Formula & Space group & Theory & Cell volume per atom [Å³ per atom] \\
\hline
Ni18Rh2O21 & C2/m & r2SCAN+U & 9.4 \\
CaScGaO4 & Pnma & r2SCAN meta-GGA & 11.0 \\
ZnNi3O4 & Pm-3m & r2SCAN+U & 9.3 \\
KHgB2CN & Cm & r2SCAN+rVV10 & 18.4 \\
Lu3AgCu2S6 & P31m & DFT (PBEsol) & 19.6 \\
AgCdBr3 & R-3 & HSE06 hybrid DFT & 31.2 \\
SnSeS & R3m & HSE06+D3 & 23.6 \\
ScTaN & P4/nmm & r2SCAN meta-GGA & 13.7 \\